DFT results

- RhIr₅ in Cmmm, (1 3 1)-oriented surface, slab: large: RPBE CO adsorption energy using the revised PBE functional of Hammer, Hansen and Nørskov -1.792 eV
- BiNiSe in P2₁3, (1 0 0)-oriented surface: RPBE CO adsorption energy using the revised PBE functional of Hammer, Hansen and Nørskov -0.76 eV, COOH adsorption energy using the revised PBE functional of Hammer, Hansen and Nørskov -0.03 eV, CO adsorption energy minus COOH adsorption energy using the RPBE functional -0.72 eV
- KMo3Se3 in P63/m, (10-10) surface: RPBE (remark: relaxed again to a volume 11% larger than its try's) CO adsorption energy using the revised PBE functional of Hammer, Hansen and Nørskov -0.14 eV
- Ni7InAs2 in I4/mmm, (103) surface: RPBE CO adsorption energy using the revised PBE functional of Hammer, Hansen and Nørskov -1.92 eV
- GdIrGe in Pnma, (2 1 0)-oriented surface, slab: large: RPBE CO adsorption energy using the revised PBE functional of Hammer, Hansen and Nørskov -1.762 eV
- NiAs-type VP, (10-10)-oriented surface: RPBE CO adsorption energy using the revised PBE functional of Hammer, Hansen and Nørskov -0.81 eV
- BaAg₂ in Imma, (0 1 1)-oriented surface: RPBE (remark: relaxed again into space group P6/mmm, with a volume 14% larger than its try's) CO adsorption energy using the revised PBE functional of Hammer, Hansen and Nørskov -0.23 eV, RPBE ΔE_ads(*C) 4.48 eV, E_ads(C) − E_ads(CO) (RPBE) 4.71 eV
- Ta₂CAs in P6₃/mmc, (0001)-oriented surface: RPBE CO adsorption energy using the revised PBE functional of Hammer, Hansen and Nørskov -1.10 eV
- SC16 GaAs, (1 1 1)-oriented surface: RPBE CO adsorption energy using the revised PBE functional of Hammer, Hansen and Nørskov -0.02 eV
- Hf₂ZrC₂ in C2/m, (0 0 1)-oriented surface, slab: large: RPBE CO adsorption energy using the revised PBE functional of Hammer, Hansen and Nørskov -2.686 eV
- CuSn₂Sb₃ in Cc: RPBE (remark: relaxed again to a volume 9% larger than its try's) CO adsorption energy using the revised PBE functional of Hammer, Hansen and Nørskov -0.50 eV, E_ads(O) − E_ads(CO) (RPBE) 1.00 eV
- Hf2TiN in Immm, (103) surface: RPBE CO adsorption energy using the revised PBE functional of Hammer, Hansen and Nørskov -3.36 eV
- Ti2TaMo2 in R-3m, (11-20) surface: RPBE CO adsorption energy using the revised PBE functional of Hammer, Hansen and Nørskov -2.105 eV
- TaPd5 in C2/m, slab: large: RPBE CO adsorption energy using the revised PBE functional of Hammer, Hansen and Nørskov -1.32 eV
- Ni₅Cu₄ in I4/mmm, (3 0 1)-oriented surface, slab: large: RPBE CO adsorption energy using the revised PBE functional of Hammer, Hansen and Nørskov -1.72 eV
- Rh5InGa4 in P4/mmm, (001) surface: RPBE CO adsorption energy using the revised PBE functional of Hammer, Hansen and Nørskov -0.429 eV
- Mn7ZnN2 in P4/mmm, (001) surface: RPBE CO adsorption energy using the revised PBE functional of Hammer, Hansen and Nørskov -1.37 eV
- CePt₂In₆Pb in I4/mmm, (0 0 1)-oriented surface: RPBE CO adsorption energy using the revised PBE functional of Hammer, Hansen and Nørskov -0.83 eV, COOH adsorption energy using the revised PBE functional of Hammer, Hansen and Nørskov -0.89 eV, CO adsorption energy minus COOH adsorption energy using the RPBE functional 0.06 eV
- Pd₇Au₄Hg in P-1: RPBE CO adsorption energy using the revised PBE functional of Hammer, Hansen and Nørskov -1.24 eV, COOH adsorption energy using the revised PBE functional of Hammer, Hansen and Nørskov -0.30 eV, CO adsorption energy minus COOH adsorption energy using the RPBE functional -0.93 eV
- Rh₆TlSb₄ in P-6m2, (0001)-oriented surface: RPBE CO adsorption energy using the revised PBE functional of Hammer, Hansen and Nørskov -2.47 eV
- B1 TaC, (1 1 1)-oriented surface: RPBE CO adsorption energy using the revised PBE functional of Hammer, Hansen and Nørskov -2.34 eV
- Sn₃Se in Pmm2, (0 1 0)-oriented surface: RPBE (remark: relaxed again to a volume 9% larger than its try's) CO adsorption energy using the revised PBE functional of Hammer, Hansen and Nørskov -0.01 eV, COOH adsorption energy using the revised PBE functional of Hammer, Hansen and Nørskov -0.10 eV, CO adsorption energy minus COOH adsorption energy using the RPBE functional 0.08 eV